{"formula": "MgNiTi2O6", "sg": "R3", "case": "+2% biaxial strain in the (0001) plane", "xc": "DFT-PBEsol", "largest on-site spin moment [μB]": 1.504, "E(ε) − E(0) [meV per atom]": 9.523, "half-trace of the in-plane stress tensor (compression negative) [GPa]": 7.628}
{"formula": "CoO4RbV", "sg": "#33", "xc": "DFT-r2SCAN", "largest on-site spin moment [μB]": 2.590}
{"formula": "Li3Fe4CoO8", "sg": "P-1", "xc": "DFT-r2SCAN", "largest on-site spin moment [μB]": 4.040}
{"formula": "RbMnBr3", "sg": "P63/mmc", "case": "spins ferromagnetic", "lab value": "RbMnBr3 (CsNiCl3 type, P63/mmc): ordered moment 3.6 μB (for Mn, extrapolated to 0 K, neutron diffraction)", "xc": "DFT-PBE", "largest on-site spin moment [μB]": 4.303}
{"formula": "O6Ti3V", "sg": "#146", "xc": "DFT (LDA)", "largest on-site spin moment [μB]": 1.181}
{"formula": "LiTi2Te4", "sg": "Fd-3m", "xc": "DFT-PBEsol", "largest on-site spin moment [μB]": 0.411}
{"formula": "BaFe3Pb6", "sg": "#63", "xc": "DFT-PBE", "largest on-site spin moment [μB]": 2.510}
{"formula": "Au2FeO4Sc", "sg": "#12", "case": "+1% biaxial strain in the (001) plane, other dimensions held", "xc": "PBE0", "largest on-site spin moment [μB]": 4.209}
{"formula": "Ba4Cr3O12Ti", "sg": "#65", "xc": "PBE+U", "largest on-site spin moment [μB]": 2.430}
{"formula": "CoFePd", "sg": "#25", "case": "on the lattice of FeCoNi", "xc": "DFT-PBEsol", "largest on-site spin moment [μB]": 2.655}
{"formula": "corundum-type O3V2", "sg": "#167", "case": "spins ferromagnetic", "lab value": "O3V2 (R-3c): ordered moment 1.2 μB (for V)", "xc": "PBE+U", "remark": "doubtful: it relaxed to a cell whose proportions differ from the given one's by over 8%", "largest on-site spin moment [μB]": 1.889}
{"formula": "Cl3CrCs", "sg": "#12", "lab value": "Cl3CrCs (phase not stated): ordered moment 3.2 μB (for Cr, neutron diffraction)", "xc": "DFT-r2SCAN", "remark": "not the ground state", "largest on-site spin moment [μB]": 3.470}